First-principles data

Crystal	Space group	Functional	Volume [A^3/atom]
triclinic K3BaC4N5O3	No. 1	DFT-r2SCAN	16.4
monoclinic Na23AgC12N24	No. 8	DFT-r2SCAN	12.8
trigonal InHg2Ag2	No. 164	DFT-r2SCAN	21.2
triclinic Al5Zn4CsTe12	No. 1	r²SCAN+rVV10	31.5